DFT results

freestanding (101)-oriented HfO2 thin film 8 cation layers thick, cut from the ferroelectric orthorhombic Pca2_1 phase, polar axis c, with 1 × (O added as a peroxide) on each face per 36 Å² cell
functional: r2SCAN+rVV10
remark: not checked against measurements; it may have no barrier to the lower form; only metastable
mean bond length in cation plane 7 from the P+ surface: 2.100 Å
mean bond length in cation plane 8 from the P+ surface: 2.096 Å

freestanding (101)-oriented Hf0.5Zr0.5O2 thin film 8 cation layers thick, cut from the ferroelectric orthorhombic Pca2_1 phase, polar axis c, Hf and Zr in alternate planes, bare
functional: r2SCAN+rVV10
remark: not checked against measurements
mean bond length in cation plane 7 from the P+ surface: 2.107 Å
mean bond length in cation plane 8 from the P+ surface: 2.060 Å

T-phase (P42/nmc) ZrO2 (112) film with 8 layers of metal ions and vacuum on both sides, indexed on a 3.6 × 3.6 × 5.2 Å cell, with 1 × (3 O replaced by 2 N) on each face per 37 Å² cell
functional: r2SCAN+rVV10
remark: not checked against measurements; it may have no barrier to the lower form; only metastable
average bond distance in metal layer 7 counting from the face with the higher vacuum energy: 2.151 Å
average bond distance in metal layer 8 counting from the face with the higher vacuum energy: 2.058 Å

freestanding (210)-oriented film of rocksalt MgO (Fm-3m, 16 cation layers thick), 2×1 cell, with 4 H2O taken up on each face per 39 Å² cell
functional: r2SCAN+rVV10
remark: not checked against measurements
average nearest-neighbour bond length in cation plane 7 counted inwards from the surface (mean of upper and lower faces): 2.092 Å
average nearest-neighbour bond length in cation plane 8 counted inwards from the surface (mean of upper and lower faces): 2.094 Å